{"compound": "initially bare MgO(100), after replacing 0.7 O per nm² by 2 Br each", "system": "1.41 nm² surface cell", "method": "r2SCAN+rVV10", "modification-induced vacuum level shift, measured against the potential deep inside the slab [eV]": 1.27}
{"compound": "AlN(10-10), with one NH2 on each top Al and one H on each top N, after adsorbing 4.3 HF per nm²", "system": "0.93 nm² cell", "method": "r2SCAN+rVV10", "modification-induced vacuum level shift, measured against the potential deep inside the slab [eV]": -0.33}
{"compound": "initially bare rutile SnO2(110), after replacing 2.3 O per nm² by 2 Cl each", "system": "1.29 nm² cell", "method": "rev-vdW-DF2//r2SCAN+rVV10", "remark": "sensitive to the slab's thickness", "modification-induced vacuum level shift, measured against the potential deep inside the slab [eV]": 0.34}
{"compound": "hydroxylated monoclinic ZrO2 (-111) slab, 4.5 bridging OH per nm², 3.0 OH per nm² replaced by Cl", "system": "1.33 nm² surface cell", "method": "RPBE//r2SCAN+rVV10", "modification-induced vacuum level shift, measured against the potential deep inside the slab [eV]": 1.07}
{"compound": "amorphous HfO2 with 6.7 OH per nm², after adsorbing 3.3 HF per nm²", "system": "1.20 nm² cell", "method": "rev-vdW-DF2//r2SCAN+rVV10", "remark": "a rebuilt layer, which a real surface needn't reach; one patch of a glass that a learned potential made", "modification-induced vacuum level shift, measured against the potential deep inside the slab [eV]": 0.47}
{"compound": "partially Cl-substituted Si(100)-(2×1):H (one H per dimer atom, 6.8 H nm⁻² exchanged for Cl)", "system": "1.18 nm² surface cell", "method": "RPBE//r2SCAN+rVV10", "remark": "r2SCAN+rVV10 missed its lab check on level shifts", "modification-induced vacuum level shift, measured against the potential deep inside the slab [eV]": 1.00}
{"compound": "a rearranged form of amorphous InGaZnO4 with OH, after replacing 0.9 OH per nm² by F", "system": "1.16 nm² cell", "method": "r2SCAN+rVV10", "remark": "one patch of a glass that a learned potential made", "modification-induced vacuum level shift, measured against the potential deep inside the slab [eV]": 0.07}
{"compound": "initially bare In2O3(111) slab in the bixbyite structure with 1.7 O/nm² removed and 2 Cl added in place of each", "system": "1.78 nm² surface cell", "method": "HSE06//r2SCAN+rVV10", "modification-induced vacuum level shift, measured against the potential deep inside the slab [eV]": 0.68}
{"compound": "anatase TiO2(101) after O-to-Br exchange of 3.4 O atoms/nm² (2 Br per O removed), starting from the clean surface", "system": "1.16 nm² surface cell", "method": "rev-vdW-DF2//r2SCAN+rVV10", "modification-induced vacuum level shift, measured against the potential deep inside the slab [eV]": 0.90}
{"compound": "otherwise clean, siloxane-terminated (0001) surface of α-quartz SiO2 at an adsorbed HF coverage of 4.9 nm⁻²", "system": "1.44 nm² surface cell", "method": "rev-vdW-DF2//r2SCAN+rVV10", "remark": "a rebuilt layer, which a real surface needn't reach", "modification-induced vacuum level shift, measured against the potential deep inside the slab [eV]": -0.06}
{"compound": "pre-fluorinated wurtzite ZnO(10-10) (rearranged, F-bearing) that has lost 2.2 O/nm² and gained 2 F in place of each lost atom", "system": "1.34 nm² surface cell", "method": "RPBE//r2SCAN+rVV10", "remark": "a rebuilt layer, which a real surface needn't reach", "modification-induced vacuum level shift, measured against the potential deep inside the slab [eV]": 0.12}
{"compound": "single-layer MoS2 after substitution of 2.9 S/nm² by Cl", "system": "1.40 nm² surface cell", "method": "rev-vdW-DF2//r2SCAN+rVV10", "modification-induced vacuum level shift, measured against the potential deep inside the slab [eV]": -0.12}